[HISS] O vacancy with added H near the amorphous ZrO₂/amorphous Al₂O₃ interface, 5.2 Å into the amorphous Al2O3 from interface 1 (remark: one site in one model; includes a wider rearrangement of the stack; not checked against measurements): energy required to remove the H atom to a free neutral atom at fixed defect charge +1 = 4.51 eV